DFT results

## polar orthorhombic (Pca21) Hf0.5Zr0.5O2 with Al on 6.25% of the cation sites and W on 3.12% of the cation sites, stress-free, one quasi-random Zr15Hf14Al2WO64 cell
r²SCAN results
remark: not checked against measurements; uncertain, as one strain is very soft
bulk modulus (Voigt–Reuss–Hill average): 172 GPa
polycrystalline shear modulus in the Hill approximation: 89 GPa

## amorphous InGaZnO₄ with a low mass density of 5.24 g cm⁻³, O atom (bonded to 1 In and 2 Ga; 3.42 Å from the defect) at an O vacancy holding two H (charge 0; as two H on metals; the missing O was bonded to 2 Ga and 1 Zn; nearest metals Zn at 1.7 Å, Ga at 2.0 Å, Ga at 2.7 Å, Zn at 2.8 Å and Zn at 3.5 Å)
r²SCAN results
remark: such values missed their lab check; a learned potential made the glass; includes a lasting rearrangement of the glass
oxygen-17 quadrupolar coupling C_Q: 5.78 MHz
electric field gradient asymmetry parameter: 0.44

## dissociative electron ionisation of an isolated YCl₂(SH) molecule into YCl(SH)⁺, atomic chlorine and 2 outgoing electrons
PBE0-D3(BJ)//ωB97X-D3(BJ) results
remark: not checked against measurements
thermodynamic threshold (T = 0 K): 11.63 eV

## H at an interstitial site in amorphous In-Ga-Zn oxide (In:Ga:Zn = 1:3:2 at. ratio), over 32 sampled electron-trap-capable sites, EC − EF = 0 eV
HSE06 (relaxed in HSE06) results
remark: a learned potential made the glass
fraction of sites with stable charge state +1: 100 %

## the reaction cyclo[C(CF3)CHC(CF3)OSiHO]* → SiHOC(CF3)(CHC(CF3)(O))* on Cu(111)
RPBE//rev-vdW-DF2 results
barrier height from the adsorbed reactant to the transition state: 1.26 eV

## gaseous OsOF3, name: trifluorooxoosmium
PBE0-D3(BJ)//ωB97X-D3(BJ) results
remark: not checked against measurements
VIE: 11.28 eV
adiabatic IE: 10.47 eV
electron affinity at the fixed neutral geometry: 2.92 eV
EA (adiabatic): 3.29 eV
E(neutral) − E(anion) at the anion's equilibrium geometry: 3.69 eV

## amorphous Ga-Zn oxide (Ga:Zn = 5:1), Ga atom (bonded to 5 O; 3.15 Å from the defect) at interstitial H (charge +1; as a hydroxyl; nearest metals Zn at 2.4 Å, Ga at 2.6 Å, Ga at 2.6 Å, Zn at 2.8 Å and Zn at 2.8 Å)
LAK on r2SCAN geometries results
remark: such values missed their lab check; a learned potential made the glass
quadrupole interaction constant C_Q of the ⁷¹Ga nucleus: -16.3 MHz

## gas-phase dissociative electron attachment e⁻ + OiPr → iPr⁻ + O, parent molecule: isopropoxyl radical
CCSD(T)//ωB97X-D3(BJ) results
remark: not checked against measurements
thermodynamic threshold (T = 0 K): 4.09 eV

## β-Si3N4(0001) with 6.0 NH2 and 6.0 NH per nm², etch step (*N)2(*NH)SiCl + H2O(g) → (*N)2SiCl(OH)···*NH2 (H2O adding across the Si-N back bond (to *NH)), 1.50 nm² cell
HSE06-D3(BJ)//r2SCAN+rVV10 with a CCSD(T) cluster correction results
remark: not checked against measurements
adsorption energy ΔE_ads of the unreacted species (more negative = more strongly bound): -0.39 eV

## outward migration of atomic hydrogen at the aluminum-terminated (110) surface of Al₃Ti, H coverage 1.4 nm⁻², lowest-energy subsurface site (depth ≤ 2.15 Å) → lowest-energy adsorption site, no tunneling correction
r2SCAN+rVV10 + harmonic transition-state theory on rescaled rev-vdW-DF2 geometries and vibrations results
remark: not checked against measurements
common logarithm of the first-order rate constant (s⁻¹) at 200 °C: 10.1
common logarithm of the first-order rate constant (s⁻¹) at 300 °C: 10.6
common logarithm of the first-order rate constant (s⁻¹) at 400 °C: 10.9

## post-reaction complex of the ligand exchange HfF₄ + AlI₃ → HfF₃I + AlFI₂ in the gas phase, singlet state
ωB97X-D3(BJ) results
scissile Hf–F bond distance: 2.14 angstrom
Mayer bond order of the Hf–F bond broken in the reaction: 0.44
scissile Al–I bond distance: 4.60 angstrom
Mayer bond order of the Al–I bond broken in the reaction: 0.00
Hf-I bond distance (bond that forms during the reaction): 2.65 angstrom
Hf-I Mayer bond order (bond formed by the reaction): 1.22

## the reaction CH3N(CH)CHCN(CH3)CH3* + O* → CH3N(CH)CHCN(CH2)CH3* + OH* on Co(0001)
harmonic transition-state theory on optB88-vdW//rev-vdW-DF2 results
remark: the same calculation in rev-vdW-DF2 missed its lab check on barriers
common logarithm of the rate constant of the forward reaction in s⁻¹ per site, at 200 °C and unit coverages: -0.4
common logarithm of the rate constant of the forward reaction in s⁻¹ per site, at 300 °C and unit coverages: 1.9
common logarithm of the rate constant of the forward reaction in s⁻¹ per site, at 400 °C and unit coverages: 3.6
base-10 logarithm of the per-site reverse rate constant in s⁻¹ at 300 °C and unit coverages: 3.8

## monoclinic HfO₂ (space group P2₁/c), Ir_Hf, total magnetization (μB): 3 for q = +2, 2 for q = +1, metastable minimum for q = +1
r²SCAN results
remark: the spin is unsure
ΔQ (+2/+1): 2.11 amu^½ Å
largest atom displacement on changing charge state, +2/+1: 0.16 angstrom

## non-crystalline In–Ga–Zn oxide with [In]:[Ga]:[Zn] = 3:2:1, random atom, defect-free
r2SCAN ΔSCF results
remark: not checked against measurements; a learned potential made the glass
XPS binding-energy shift of In 3d from the indium average in the defect-free film (highest value among 4 sites): 0.28 eV
site-to-site variation (1σ) in the In 3d core-level shift across 4 sites: 0.18 eV
O 1s BE shift vs. the defect-free film's O mean (average of 16 sites): -0.23 eV
O 1s core-level binding energy shift relative to the O average in the defect-free film (minimum over 16 sites): -0.75 eV
XPS binding-energy shift of O 1s from the oxygen average in the defect-free film (highest value among 16 sites): 0.24 eV
site-to-site variation (1σ) in the O 1s core-level shift across 16 sites: 0.32 eV

## tetragonal (P42/nmc) HfO2 with La on 12.5% of the cation sites and compensating vacancies on 3.12% of the O sites, with the dopants clustered on neighbouring sites, Hf₂₈La₄O₆₂ supercell, cell shape and volume relaxed to zero stress
r2SCAN+rVV10 results
remark: not checked against measurements; the tetragonal cell is distorted, and is tetragonal only on average
smallest of the three pseudocubic lattice parameters: 5.133 angstrom
middle pseudocubic lattice parameter: 5.156 angstrom
longest cell edge in the pseudocubic setting: 5.213 angstrom

## α-cristobalite SiO₂ (101) with silanol number αOH = 4.9 nm⁻² (single silanols), Al atom (bonded to 3 C, and to O of the surface) of intact adsorbed Al2Me6, areal coverage of 0.61 per square nanometer
r2SCAN ΔSCF on r2SCAN+rVV10 geometries results
remark: not checked against measurements; partly dissociated, with a bond stretched by over 18%
core-level Al 2p3/2 binding-energy shift (relative to Al bonded to 4 C in gaseous Al2Me6): -0.53 eV
initial-state part of the Al 2p3/2 shift (relative to Al bonded to 4 C in gaseous Al2Me6): 0.00 eV
final-state (screening) part of the Al 2p3/2 shift (relative to Al bonded to 4 C in gaseous Al2Me6): -0.53 eV

## palladium atom replacing sulfur in a free-standing 1T-SnS₂ monolayer
r2SCAN+rVV10+SOC results
remark: such values missed their lab check
(+/0) level relative to the valence band maximum: 0.37 eV
(+/0) level's depth below the conduction band minimum: 1.59 eV
vacuum-referenced (+1/0) charge transition level: -6.74 eV

## GaN, As_Ga, neutral charge state
HSE06 results
As–N distance to the 3 nearest N neighbors: 1.93 angstrom
stretching force constant between arsenic and each of its 3 nearest nitrogen atoms: 9.2 eV/Å²
4th shortest As–N interatomic distance: 2.73 angstrom
spring constant along the line from arsenic to the 4th closest nitrogen atom: 0.2 eV/Å²

## the gas-phase dissociative electron attachment e⁻ + Si(NMe2)2(OiPr) → Si(NMe2)(OiPr) + NMe2⁻
B2GP-PLYP-D3(BJ)//ωB97X-D3(BJ) results
remark: not checked against measurements
thermodynamic threshold (T = 0 K): 1.43 eV

## gas-phase reaction HfCp2Cl2 + HF → HfCpFCl2 + CpH
ωB97M-V//PBE0-D3(BJ) results
remark: not checked against measurements; the barrier from the reactants' complex may be much higher
apparent enthalpy barrier of the single step at 298 K, relative to infinitely separated reactants: 86.4 kJ/mol
GTS − ΣG(separated reactants) at 298 K and 1 bar, one step: 130 kJ/mol
GTS − ΣG(separated reactants) at 500 K and 1 bar, one step: 161 kJ/mol
GTS − ΣG(separated reactants) at 700 K and 1 bar, one step: 192 kJ/mol

## clean Ru(0001), reaction [C5H14NSi]* + Hf(NMe2)4 → NMe2* + [C5H14NSi]Hf(NMe2)3* (Hf(NMe2)4 = tetrakis(dimethylamido)hafnium) at a full inhibitor layer of (dimethylamino)trimethylsilane (bound by SiMe3(NMe2) → SiC5H14N* + ½ H2; 1.9 per nm²), 1.57 nm² surface unit cell, gas-phase pressure of 10 Pa
transition-state theory on optB88-vdW//r2SCAN+rVV10 results
remark: not checked against measurements; from a constrained structure, not a true saddle; with estimated vibrations
log10 of the rate constant from the adsorbed state in s⁻¹ at 250 °C: -10.2

## dissociative electron ionisation of an isolated TiHCl₃ molecule into TiCl₃⁺, atomic hydrogen and 2 outgoing electrons
r2SCAN-D4//ωB97X-D3(BJ) results
remark: not checked against measurements
thermodynamic threshold (T = 0 K): 10.93 eV

## Nb, diffusion of interstitial O, path: the lowest for long-range travel
r²SCAN results
remark: an unconfirmed saddle
migration energy ΔEm: 1.11 eV

## gas-phase conversion of SnCl₂ to Sn(HCOO)Cl via protonolysis by HCOOH with release of HCl
ωB97M-V//ωB97X-D3(BJ) results
remark: this method missed its lab check on activation energies
singlet TS enthalpy relative to isolated reactants (T = 298 K): -0.4 kJ/mol

## SrTiO₃ (space group Pm3̄m), Pm-3m perovskite, shear plane (110), shear direction [001], all other stresses zero
HSE06 on r2SCAN geometries results
remark: in r2SCAN the structure is unstable, or nearly so, even before it's strained; on a coarse k-mesh that may miss the band edges
bandgap at the r2SCAN peak stress: 1.05 eV

## gas-phase dissociative electron attachment e⁻ + PH(NMe2) → P(NMe2) + H⁻
PBE0-D3(BJ)//ωB97X-D3(BJ) results
remark: not checked against measurements
thermodynamic threshold (T = 0 K): 2.55 eV

## Al-terminated RuAl(100) slab with Ag substituted at one Al site 5.8 Å below the surface
r2SCAN+rVV10 on rescaled rev-vdW-DF2 geometries results
remark: the same calculation in rev-vdW-DF2 missed its lab check on pure metals
Ag-for-Al substitution energy vs. solid silver and aluminum: 3.71 eV

## post-reaction complex of the ligand exchange WOF₄ + Si₂H₆ → WH(O)F₃ + SiH₃SiH₂F in the gas phase, singlet state
ωB97X-D3(BJ) results
scissile W–F bond distance: 2.45 angstrom
Mayer bond order of the W–F bond broken in the reaction: 0.14
scissile Si–H bond distance: 3.84 angstrom
Mayer bond order of the Si–H bond broken in the reaction: 0.00
W-H bond distance (bond that forms during the reaction): 1.72 angstrom
W-H Mayer bond order (bond formed by the reaction): 0.94

## NH on P's site in free-standing monolayer phosphorene
HSE06 results
remark: a charge is only barely stable
charge state with the lowest formation energy at midgap EF: 0.00 e
largest stable q (signed): 1 e
lowest accessible stable charge state q: -1 e

## gaseous (dimethylamino)silane (SiH3(NMe2)), N atom (bonded to 2 C and Si), isolated gas-phase molecule
HSE06 ΔSCF on r2SCAN+rVV10 geometries results
N 1s core-electron binding energy (CEBE) relative to vacuum after calibration to a single measured line: 404.37 eV
XPS chemical shift of N 1s vs. N bonded to 3 H in NH₃(g): -1.15 eV

## non-crystalline In–Ga–Zn oxide with [In]:[Ga]:[Zn] = 2:1:1, O atom (of a hydroxyl; neighbours In at 2.17 Å (which has 5 O), In at 2.29 Å (6 O), In at 2.37 Å (6 O); H at 0.986 Å; 0.99 Å from the defect) at interstitial H (charge +1; as a hydroxyl; nearest metals In at 2.5 Å, Ga at 2.7 Å, In at 2.7 Å, In at 2.8 Å and In at 3.1 Å)
LAK on r2SCAN geometries results
remark: such values missed their lab check; a learned potential made the glass; the sign means little, as η is near 1
oxygen-17 quadrupolar coupling C_Q: -5.46 MHz
electric field gradient asymmetry parameter: 0.83

## Sb single atom + V_S(top) in free-standing 1T-HfS₂ monolayer
rev-vdW-DF2 on r2SCAN+rVV10 geometries results
remark: not checked against measurements; may not be converged
energy barrier for penetration through the sheet from above, measured from the landing site: 4.09 eV
through-layer migration barrier for an atom landing on the lower face, relative to its landing site: 1.80 eV